First-principles data

| formula | space group | system | method | remark | result |
|---|---|---|---|---|---|
| TiMoS₃Se | #8 | using the TiZrS₃Se cell parameters | rVV10 | - | DOS within ~0.2 eV of EF 0.441 states/eV per atom; spin polarization ratio near the Fermi energy 75.76 %; maximum local spin moment 1.398 μ_B |
| ScNiSn | #216 | - | MS2 | - | DOS within ~0.2 eV of EF 0.989 states/eV per atom; Fermi-surface average of vF 3.105 10⁵ m/s |
| CdPtSn2O6 | Cmmm | +1.5% uniaxial strain along [001] | DFT-PBEsol | - | DOS within ~0.2 eV of EF 0.076 states/eV per atom; strain-induced change in total energy 1.824 meV atom⁻¹; uniaxial normal stress (compression negative) 3.107 GPa |
| W2Nb2Si3Ge | Pm | - | WC | - | DOS within ~0.2 eV of EF 0.476 states/eV per atom |
| AuIn2 | Fm-3m | +1% biaxial strain in the (110) plane | AM05 | - | DOS within ~0.2 eV of EF 0.350 states/eV per atom; Fermi-surface average of vF 11.44 10⁵ m/s |
| TiCuRhGa | F-43m | - | SOGGA | - | DOS within ~0.2 eV of EF 0.803 states/eV per atom; Fermi-surface average of vF 2.809 10⁵ m/s |
| Nb₅Al | #65 | - | DFT-r2SCAN | - | DOS within ~0.2 eV of EF 0.855 states/eV per atom; Drude ħω_p (rms average over x, y and z) 4.693 eV; direction-averaged ρλ 9.799 10⁻¹⁶ Ω m² |
| CoPtGe | #216 | - | DFT-HSE06 | doubtful: a missing or small moment may come from starting with too little spin, or none | DOS within ~0.2 eV of EF 0.332 states/eV per atom; Fermi-surface average of vF 8.687 10⁵ m/s |
| MgNi2Al | P63/mmc | - | HSEsol | - | DOS within ~0.2 eV of EF 0.336 states/eV per atom |
| V6CuNi | Pm-3 | - | WC | - | DOS within ~0.2 eV of EF 1.583 states/eV per atom |
| SrBi₂S₆ | #162 | -1% uniaxial strain parallel to [1-100] | DFT-PBEsol | - | DOS within ~0.2 eV of EF 0.447 states/eV per atom; strain-induced change in total energy 0.170 meV atom⁻¹; uniaxial normal stress (compression negative) -0.181 GPa |
| YCo₂SiSb | #107 | - | rev-vdW-DF2 | - | DOS within ~0.2 eV of EF 0.717 states/eV per atom; spin polarization ratio near the Fermi energy 33.52 %; maximum local spin moment 0.446 μ_B |